LaIn2 (space group Imma), (101) surface, ending in La over 2 In | r2SCAN | surface energy per unit area: 1.0 J m⁻²
BaCu2Sb2 (space group I4/mmm), (116) surface, ending in CuSb2 over Ba3Cu4Sb2 | r2SCAN | surface energy per unit area: 0.6 J m⁻²
(10-12) Hf2NbC3 surface (space group P-3m1), outermost layer Hf2NbC3, subsurface Hf2NbC3 | r2SCAN | surface energy per unit area: 1.7 J m⁻²
SrCa2Zn4 (space group Immm), (101) surface, ending in half a plane of Sr over Ca | r2SCAN | surface energy per unit area: 0.7 J m⁻²
CaIrZn3 (space group P4/nmm), (110) surface, ending in half a plane of CaZn over IrZn2 | r2SCAN | surface energy per unit area: 0.8 J m⁻²
(010) Dy2Mo3Si4 surface (space group P2_1/c), outermost layer DyMo, subsurface Si | r2SCAN | surface energy per unit area: 2.1 J m⁻²
(10-10) La3CoInS7 surface (space group P6_3), outermost layer a half layer of Co, subsurface S | r2SCAN | surface energy per unit area: 0.6 J m⁻²
(111) thenardite-type Ag2SO4 surface, outermost layer Ag, subsurface O | r2SCAN | surface energy per unit area: 0.3 J m⁻²